With HSE06, we obtain for La₂Sr₂O₅ [Cmcm] an ion-clamped dielectric constant of 3.65, a min. optical phonon freq. (Γ point) of -10 1/cm and a highest zone-centre phonon wavenumber with the longitudinal-optical (LO) correction of 521 1/cm.
Calculations on KRbSbF₅ [Cmcm] with HSE06 yield an ion-clamped dielectric constant of 2.13, a min. optical phonon freq. (Γ point) of 16 1/cm and a highest zone-centre phonon wavenumber with the longitudinal-optical (LO) correction of 554 1/cm.
With r²SCAN, we obtain for CaAl2O4 [P21] an ion-clamped dielectric constant of 2.79.
Calculations on ZnSrF₄ [Cmc2₁] with r²SCAN yield an ion-clamped dielectric constant of 2.30.